Q: What does r²SCAN-D4//ωB97X-D3(BJ) give for the gas-phase dissociation AlMe(OMe) → AlMe + OCH3 (remark: not checked against measurements)?
A: The 0 K bond dissociation energy is 3.48 eV.

Task: estimate the CCSD(T)//ωB97X-D3(BJ) result for the gas-phase dissociation BMe(OH) → B(OH) + CH3 (remark: not checked against measurements).
Answer: 0 K bond dissociation energy 2.25 eV

Task: estimate the B2GP-PLYP-D3(BJ)//ωB97X-D3(BJ) result for the gas-phase dissociation Zr(OMe)4(NH3) → Zr(OMe)4 + NH3 (remark: not checked against measurements).
Answer: 0 K bond dissociation energy 0.54 eV

Task: estimate the ωB97M-V//ωB97X-D3(BJ) result for the splitting of a free RhF2(NH2) molecule into neutral RhF(NH2) and F fragments (remark: not checked against measurements; a ground state's spin is unsure).
Answer: 0 K bond dissociation energy 3.42 eV

Q: What does B2GP-PLYP-D3(BJ)//ωB97X-D3(BJ) give for the gas-phase dissociation SnH(CF3) → SnH + CF3 (remark: not checked against measurements)?
A: The 0 K bond dissociation energy is 2.32 eV.

Q: What does r²SCAN-D4//ωB97X-D3(BJ) give for the splitting of a free NFCl2 molecule into neutral NFCl and Cl fragments (remark: not checked against measurements)?
A: The 0 K bond dissociation energy is 1.40 eV.

Task: estimate the ωB97M-V//ωB97X-D3(BJ) result for the gas-phase dissociation CoO2 → CoO + O (remark: not checked against measurements; a ground state's spin is unsure; spin-contaminated).
Answer: 0 K bond dissociation energy 3.32 eV

Q: What does PBE0-D3(BJ)//ωB97X-D3(BJ) give for the gas-phase dissociation TiCpH2 → TiCpH + H (remark: not checked against measurements)?
A: The 0 K bond dissociation energy is 2.31 eV.

Task: estimate the ωB97M-V//ωB97X-D3(BJ) result for the gas-phase dissociation ReMe → Re + CH3 (remark: not checked against measurements).
Answer: 0 K bond dissociation energy 2.04 eV

Q: What does B2GP-PLYP-D3(BJ)//ωB97X-D3(BJ) give for the gas-phase dissociation Ni(dmap) → Ni + dmap (dmap: 1-dimethylamino-2-propoxo) (remark: not checked against measurements; the double hybrid and the other functionals disagree; spin-contaminated; an electronic state is unsure)?
A: The 0 K bond dissociation energy is 2.79 eV.

Task: estimate the B2GP-PLYP-D3(BJ)//ωB97X-D3(BJ) result for the gas-phase dissociation ZnHCl → ZnH + Cl (remark: not checked against measurements).
Answer: 0 K bond dissociation energy 4.57 eV

Task: estimate the ωB97M-V//ωB97X-D3(BJ) result for vapor-phase SiCl(NH2)2 splitting into neutral SiCl(NH2) and NH2 fragments (remark: not checked against measurements).
Answer: 0 K bond dissociation energy 2.37 eV

Task: estimate the PBE0-D3(BJ)//ωB97X-D3(BJ) result for the gas-phase dissociation Te(SiMe3)2 → Te(SiMe3) + SiMe3 (remark: not checked against measurements).
Answer: 0 K bond dissociation energy 2.93 eV

Task: estimate the CCSD(T)//ωB97X-D3(BJ) result for the dissociation of gaseous Rh(OH) into Rh and OH (remark: not checked against measurements; a ground state's spin is unsure; an atom's spin-orbit lowering may be too small).
Answer: 0 K bond dissociation energy 3.02 eV

Task: estimate the B2GP-PLYP-D3(BJ)//ωB97X-D3(BJ) result for the gas-phase dissociation tBuBr → CH3CBrCH3 + CH3 (parent molecule: tert-butyl bromide) (remark: not checked against measurements).
Answer: 0 K bond dissociation energy 3.62 eV

Q: What does ωB97M-V//ωB97X-D3(BJ) give for vapor-phase GaCl3(C2H4) splitting into neutral GaCl3 and C2H4 fragments (remark: not checked against measurements)?
A: The 0 K bond dissociation energy is 0.46 eV.

Task: estimate the ωB97M-V//ωB97X-D3(BJ) result for the splitting of a free SbCl2 molecule into neutral SbCl and Cl fragments (remark: not checked against measurements).
Answer: 0 K bond dissociation energy 3.23 eV

Q: What does PBE0-D3(BJ)//ωB97X-D3(BJ) give for the splitting of a free SiOCl2 molecule into neutral SiCl2 and O fragments (remark: not checked against measurements)?
A: The 0 K bond dissociation energy is 5.33 eV.

Q: What does ωB97M-V//ωB97X-D3(BJ) give for the gas-phase dissociation SiMeBr → SiMe + Br (remark: not checked against measurements)?
A: The 0 K bond dissociation energy is 3.86 eV.

Task: estimate the PBE0-D3(BJ)//ωB97X-D3(BJ) result for the gas-phase dissociation C3F8 → C2F5 + CF3 (parent molecule: octafluoropropane) (remark: not checked against measurements).
Answer: 0 K bond dissociation energy 3.68 eV

Task: estimate the r²SCAN-D4//ωB97X-D3(BJ) result for the gas-phase dissociation NI2 → NI + I (remark: not checked against measurements).
Answer: 0 K bond dissociation energy 1.28 eV

Task: estimate the ωB97M-V//ωB97X-D3(BJ) result for the splitting of a free HOF molecule into neutral OF and H fragments (remark: not checked against measurements).
Answer: 0 K bond dissociation energy 4.14 eV

Task: estimate the B2GP-PLYP-D3(BJ)//ωB97X-D3(BJ) result for the gas-phase dissociation Co(CO)2(NO)(N2) → Co(CO)(NO)(N2) + CO (remark: not checked against measurements).
Answer: 0 K bond dissociation energy 1.47 eV

Q: What does ωB97M-V//ωB97X-D3(BJ) give for the splitting of a free BHFCl molecule into neutral BHF and Cl fragments (remark: not checked against measurements)?
A: The 0 K bond dissociation energy is 5.39 eV.

Q: What does ωB97M-V//ωB97X-D3(BJ) give for the gas-phase dissociation SiMe(NC4H8) → Si(NC4H8) + CH3 (ligand: pyrrolidino) (remark: not checked against measurements)?
A: The 0 K bond dissociation energy is 3.17 eV.

Q: What does r²SCAN-D4//ωB97X-D3(BJ) give for the gas-phase dissociation Ti(NH2)(NMe2)2 → Ti(NH2)(NMe2) + NMe2 (remark: not checked against measurements; a structure keeps a stray imaginary mode)?
A: The 0 K bond dissociation energy is 3.44 eV.

Q: What does r²SCAN-D4//ωB97X-D3(BJ) give for vapor-phase SnCl3(O2CH) splitting into neutral SnCl3 and O2CH fragments (remark: not checked against measurements)?
A: The 0 K bond dissociation energy is 3.28 eV.

Q: What does ωB97M-V//ωB97X-D3(BJ) give for the splitting of a free TaCl3I molecule into neutral TaCl2I and Cl fragments (remark: not checked against measurements; a ground state's spin is unsure)?
A: The 0 K bond dissociation energy is 4.42 eV.

Task: estimate the r²SCAN-D4//ωB97X-D3(BJ) result for the gas-phase dissociation c-C5HF7 → C5F7 (SMILES FC1=[C]C(F)(F)C(F)(F)C1(F)F) + H (parent molecule: 1,3,3,4,4,5,5-heptafluorocyclopentene) (remark: not checked against measurements).
Answer: 0 K bond dissociation energy 4.87 eV

Task: estimate the B2GP-PLYP-D3(BJ)//ωB97X-D3(BJ) result for the gas-phase dissociation Ga(SiH3)3 → Ga(SiH3)2 + SiH3 (remark: not checked against measurements).
Answer: 0 K bond dissociation energy 2.81 eV

Task: estimate the PBE0-D3(BJ)//ωB97X-D3(BJ) result for the gas-phase dissociation Hf(NH2)(NMe2) → Hf(NMe2) + NH2 (remark: not checked against measurements).
Answer: 0 K bond dissociation energy 4.33 eV

Q: What does ωB97M-V//ωB97X-D3(BJ) give for the gas-phase dissociation MoO(OEt) → Mo(OEt) + O (remark: not checked against measurements)?
A: The 0 K bond dissociation energy is 6.63 eV.